Compound  Space group  System  Functional  Result
Hg₄BiTlS₄  F4̄3m, no. 216  -  r2SCAN+rVV10  calculated density 5.90 g cm⁻³; signed distance to the hull of all other phases (positive above) 319 meV atom⁻¹; cohesion energy 2.00 eV/atom; density of states at the Fermi energy 0.03 per eV per atom
Th₂SrH₆  P4/nmm, no. 129  -  r2SCAN  modulus of rigidity (G) 21 GPa; E 57 GPa
In3WO6  R-3  transition: Néel  HSE06 fit to orders  molecular-field Néel point (HSE06 fit to ordered spin states) 1136 K; paramagnetic Curie temperature θp by energy-mapping analysis with HSE06 -1239 K; spin-wave velocity vsw from exchange constants fitted to magnetic orders in HSE06 65.9 km s⁻¹
NiV₇  Pm3̄, no. 200  -  r2SCAN  calculated density 6.65 g cm⁻³; signed distance to the hull of all other phases (positive above) 17 meV atom⁻¹; cohesion energy 4.74 eV/atom; density of states at the Fermi energy 1.24 per eV per atom